Simulation summary

Zn2InGa6 (C2/m) / DFT-r2SCAN / CIE L*: 94 / CIELAB a*: 0.00 / CIELAB b*: 0.00 / C*_ab: 0.00
Ca3CuAu (C2/m) / DFT-r2SCAN / R at λ = 450 nm: 59 % / R at λ = 550 nm: 69 % / R at λ = 633 nm: 73 % / R at λ = 650 nm: 73 %
CaLa2Cu (P4mm) / DFT-r2SCAN / R at λ = 450 nm: 59 % / R at λ = 550 nm: 67 % / R at λ = 633 nm: 68 % / R at λ = 650 nm: 68 %
YZnIn (Imm2) / DFT-r2SCAN / small-sphere absorption in water over the 400–700 nm range: 15 μm²/μm³ / small-sphere absorption in water over the 700–1350 nm range: 5.0 μm²/μm³
Rb2MgPo2 (Ibam) / r2SCAN+rVV10 / unsigned quadrupole coupling constant (QCC) of Mg: 1.36 MHz / highest Mg NQR frequency: 0.398 MHz / principal EFG component V_zz at the Po site: -23.7 ×10²¹ V/m² / electric field gradient asymmetry η at the polonium nucleus: 0.33
Mg4Zn3Sb2O12 (C2/c) / DFT-r2SCAN / energy above the convex hull: 2 meV per atom / cohesive energy of the solid: 4.56 eV per atom / ρ_calc: 5.16 g/cm³ / spin-orbit-corrected formation energy per atom: -2.158 eV per atom
Hg2PdF4 (Immm) / r2SCAN+rVV10 / Bader partial charge averaged over Hg sites: 0.76 e / Bader partial charge averaged over Pd sites: 1.08 e / Bader partial charge averaged over F sites: -0.65 e
Hf2FeRh (P4/mmm) / DFT-r2SCAN / elastic shear modulus: 63.3 GPa / elastic modulus: 169 GPa / lateral contraction ratio ν: 0.34 / ρ_calc: 13 g/cm³ / K: 172 GPa / universal elastic anisotropy (A_U): 0.05
Sc6BiAs2Se3 (C2/m) / DFT-r2SCAN / Sc–As nearest-neighbor distance: 2.68 Å / Sc–Se nearest-neighbor distance: 2.69 Å / Sc–Bi nearest-neighbor distance: 2.89 Å
InPaSe3 (Cmcm) / r2SCAN+rVV10 / indium 5s occupation number per atom: 1.8 / occupied In 5s band centre relative to the VBM: -2.61 eV / indium 5p occupation number per atom: 1.0 / protactinium 6d occupation number per atom: 2.7 / protactinium 5f occupation number per atom: 1.6 / occupied Pa 5f band centre relative to the VBM: -1.52 eV
BaSi2O2N2 (Cmc21) / DFT-r2SCAN (remark: elastically unstable) / second-order elastic constant C44: 109 GPa / second-order elastic constant C55: 66.2 GPa / second-order elastic constant C66: -2.9 GPa
PrCu2Si2 (I4/mmm) / DFT-r2SCAN / second-order elastic constant C11: 219 GPa / second-order elastic constant C12: 52.9 GPa / second-order elastic constant C13: 79.3 GPa / second-order elastic constant C33: 199 GPa / second-order elastic constant C44: 95.1 GPa / second-order elastic constant C66: 69.2 GPa
AlNb3(PO4)6 (R3) / DFT-r2SCAN / valence-band hole effective mass within the ab plane: 7.2 m0 / effective mass of holes in the c direction: 14 m0
La2Pt2In (Cmmm) / DFT-r2SCAN / density of states at the Fermi level with spin-orbit coupling: 0.61 per eV per atom
C5H8FNO2 (P212121) / r2SCAN+rVV10 / principal EFG component V_zz at the N site: 2.90 ×10²¹ V/m² / electric field gradient asymmetry η at the nitrogen nucleus: 0.91 / unsigned quadrupole coupling constant (QCC) of N: 1.44 MHz / highest N NQR frequency: 1.40 MHz / principal EFG component V_zz at the F site: 27.2 ×10²¹ V/m² / electric field gradient asymmetry η at the fluorine nucleus: 0.02
BaCaSn2O6 (Pmn21) / DFT-r2SCAN / m*_h,b: 2.6 m0 / effective mass of holes in the c direction: 3.5 m0 / a-axis hole effective mass: 6.4 m0